W(110) surface with a 1/2 ML (2×1) oxygen overlayer in threefold sites, surface W atom (bonded to 2 O and 10 W, and to O and Ru of the adsorbate; 1.0 Å below the adsorbate-free surface's top heavy atom; W-O 1.98 to 2.17 Å, W-W 2.76 to 3.37 Å, W-adsorbate O 2.13 Å, W-adsorbate Ru 2.59 Å) beside reacted RuO4 (split into O2Ru (on W) and 2 × O (on W)), coverage 0.88 per nm² by r2SCAN on r2SCAN+rVV10 geometries (remark: other products may be lower) -> ground-state Bader charge of W 1.06 e, Bader charge of W with the core hole (hole charge included) 0.53 e